crystal  symmetry  theory  σ_abs/V for a small spherical nanoparticle in water at λ = 400–700 nm [μm²/μm³]  σ_abs/V for a small spherical nanoparticle in water at λ = 700–1350 nm [μm²/μm³]
LaPtSn2  Immm  r2SCAN  13  5.9